r²SCAN+rVV10 gives Sc6NiCl10 in P-1, No. 2 a mass density of 2.95 g/cm^3, a decomposition energy (negative if stable) of -6 meV/atom and a cohesive energy E_c of 4.67 eV/atom.